Compound & Space group & Functional & Volume [Å³ per atom] \\
\hline
Al3 Pt3 Ti2 & R-3m & DFT-HSE06 & 15.1 \\